First-principles data

| Crystal | Symmetry | Functional | Remark | Mixing enthalpy with respect to C2/m AsS and C2/m AsO [meV/atom] |
|---|---|---|---|---|
| As2SO | P-1 | SCAN+rVV10 | doubtful: the cell and its end members may not have kept one structure | 31.53 |
| As4S3O | P1 | optB88-vdW | doubtful: it includes the strain energy of another functional's geometry | 15.45 |